First-principles data

thortveitite-type cadmium pyroarsenate (110)
functional: G0W0@r²SCAN, with the vacuum from r²SCAN
remark: edges about 0.5 eV deeper on a face of like energy
electron affinity by G0W0 at the most stable face: 4.24 eV
ionisation energy by G0W0 at the most stable face: 8.66 eV

aluminum nitride (AlN) (space group Fm-3m, cubic), (100) facet
functional: G0W0@r²SCAN, with the vacuum from r²SCAN
electron affinity by G0W0 at the most stable face: -0.87 eV
ionisation energy by G0W0 at the most stable face: 6.02 eV
lab value: AlN (P63mc): ionisation energy = 9.5 eV (air-exposed epitaxial film, unchanged after sputter and anneal, synchrotron ARUPS); AlN (wurtzite, P63mc): electron affinity = 1.9 eV (298 K)

beta-iron disilicide (110)
functional: band alignment in G0W0 (on r²SCAN's bands)
electron affinity by G0W0 at the most stable face: 3.85 eV

Bi3SbO7 (110) (space group P-1, triclinic)
functional: G0W0@r²SCAN, with the vacuum from r²SCAN
electron affinity by G0W0 at the most stable face: 1.86 eV
ionisation energy by G0W0 at the most stable face: 5.71 eV